formula & space group & case & theory & WF [eV] \\
\hline
Al5V & No. 182 & (11-21)-oriented surface & DFT (r2SCAN) & 4.2 \\
CaPt3 & No. 221 & (210)-oriented surface & DFT (r2SCAN) & 3.9 \\